When the (100) surface of InSbS (C2/m) is calculated with r2SCAN+rVV10, the specific surface energy is 0.2 J/m^2.